DFT results

[r2SCAN+rVV10] TlSe-type thallium monosulfide: formation energy = -0.3 eV/atom [observed: formation enthalpy = -52.72 kJ/mol, or -0.2732 eV/atom (298 K)]
[r2SCAN+rVV10] MgMnTe₂ (P4̄m2): formation energy = -0.8 eV/atom
[DFT-r2SCAN] MnRh₄In₃ (P4/mmm): formation energy = -0.5 eV/atom
[DFT-r2SCAN] Zn2CoTa2O8 (C2/c): formation energy = -2.4 eV/atom
[DFT-r2SCAN] Hf5MnZn4 (P4/mmm): formation energy = -0.2 eV/atom
[r2SCAN+U] CrOF (Pmn2₁): formation energy = -2.6 eV/atom
[DFT-r2SCAN] Lu₃CdC₂ (P6₃/mmc): formation energy = -0.4 eV/atom
[r2SCAN+rVV10] TlAg₂GaSe₄ (I4̄): formation energy = -0.4 eV/atom
[DFT-r2SCAN] Mn₂FeAl₃ (P4/mmm), spin polarisation off: formation energy = 0.1 eV/atom
[r2SCAN+rVV10] NaNbO₂ (P6₃/mmc): formation energy = -2.5 eV/atom
[DFT-r2SCAN] DyMoB₄ (Pbam): formation energy = -0.7 eV/atom
[r2SCAN+rVV10] HoNi5B2 (Immm): formation energy = -0.5 eV/atom
[DFT-r2SCAN] CsAu₃Pb₄ (P4/mmm): formation energy = -0.2 eV/atom
[rev-vdW-DF2] β-PbO (Pbcm): formation energy = -1.2 eV/atom [observed: formation enthalpy = -215.33 kJ/mol (β, yellow, orthorhombic, 298.15 K)]
[DFT-HSE06] ThTe₂Cl₂ (C2/m): formation energy = -1.6 eV/atom
[DFT-r2SCAN] Zr₃SiN (Cmcm): formation energy = -1.3 eV/atom